Calculated properties

RbBaSb (rubidium barium antimonide) (P6$_3$/mmc) by r²SCAN (remark: doubtful: the gap is so narrow that the bands may be inverted) → m$_e$* 0.24 m0
MgCd2SeSTe (Cm) by vdW-DF2 → m$_e$* 0.10 m0
lanthanum lutetium oxide (LaLuO$_3$) (P$\bar{6}$m2) by SOGGA → m$_e$* 0.49 m0
CCuNO (Cmcm) by rVV10 → m$_e$* 0.59 m0
lithium gallium sulfide (LiGaS$_2$) (P$\bar{4}$m2) by PBEsol → m$_e$* 0.24 m0
Ca2Ga2S5 (P-3m1) by BEEF-vdW → m$_e$* 0.22 m0
BaAu2SnSe4 (I222) by PBEsol → m$_e$* 0.43 m0
BaO$_6$SeSn (P312) by r²SCAN → m$_e$* 0.52 m0